DFT results

According to DFT-r2SCAN, Ni at the Σ5 (310)[001] symmetric tilt grain boundary in fcc Al (interstitial, 0.99 solute atoms per nm²) has a shortest Ni-Al distance of 2.38 Å and an expansion normal to the boundary, relative to the clean one of 0.05 Å.